Compound & Case & Functional & Remark & QCC C_Q for Zn-67 [MHz] \\
\hline
amorphous InGaZnO4 (cooled at 270 K/ps) & Zn atom (bonded to 3 O; to 4 O without the defect; 3.75 Å from the defect) at an O vacancy (charge 0; the missing O was bonded to 1 In, 1 Ga and 1 Zn; nearest metals Zn at 1.3 Å, Ga at 2.0 Å, In at 2.4 Å, Ga at 3.2 Å and Ga at 3.5 Å) & HSE06 on r2SCAN geometries & such values missed their lab check; a learned potential made the glass & 43.4 \\